First-principles data

Formula  Symmetry  Functional  Bulk modulus [GPa]
orthorhombic LaZrCu  Cmcm  PBEsol  57
trigonal HgZnSeTe  P3m1  PBEsol  49
Ba2SrCaS4  P2/m  PBEsol  51
Rb3K2CuAsP  R3m  GAM  15
monoclinic TaV2Rh3Ni6  C2/m  PBEsol  255
rhombohedral Sr2La2CoTe2O12  R-3  r²SCAN  113
orthorhombic Co2CuAgAl4  C222  PBEsol  154
TiRhZn  P-3m1  PET-MAD-S 1.6 (machine-learned potential)  157
AgIrAu10  P-1  SevenNet-0 (machine-learned potential)  132
trigonal LiNi2Cu9  P-3m1  PBEsol  158
tetragonal Ta8V3Mo  I4mm  MACE-MPA-0 (machine-learned potential)  203
TiPtIn  P-62m  r²SCAN  151
monoclinic Sc3Ir2Ga4  C2/m  PET-MAD-S 1.6 (machine-learned potential)  118
monoclinic Hg2ZnTe3  Cc  PET-OMAD-S (machine-learned potential)  43
SrAg2GeS4  Pmn21  SevenNet-l3i5 (machine-learned potential)  43
rock-salt SrPo  -  PBEsol+D3  37